Computed values

Sr2MgSb2 in #132 by r²SCAN+rVV10 → bulk elastic modulus 38 GPa
HgBeTe2 in #112 by r²SCAN+rVV10 → bulk elastic modulus 51 GPa
MoMnCo2 in #225 by r²SCAN → bulk elastic modulus 210 GPa
KNb2O5 in #62 by r²SCAN → bulk elastic modulus 66 GPa
Co21Cu6Al25Ge2 in #166 by r²SCAN → bulk elastic modulus 164 GPa
Ge5Te2 in P-3m1 by r²SCAN+rVV10 → bulk elastic modulus 56 GPa
Na2CuSb in #63 by r²SCAN+rVV10 → bulk elastic modulus 29 GPa
GaAl5Sb4As2 in P-4m2 by r²SCAN+rVV10 → bulk elastic modulus 63 GPa
LaPd2Ga3 in P6/mmm by PBEsol → bulk elastic modulus 117 GPa
Co31Pt9Cu6Ge2 in #156 by r²SCAN → bulk elastic modulus 211 GPa
TaGaAs in I4/mmm by r²SCAN → bulk elastic modulus 153 GPa
Li3BiO3 in #148 by r²SCAN+rVV10 → bulk elastic modulus 30 GPa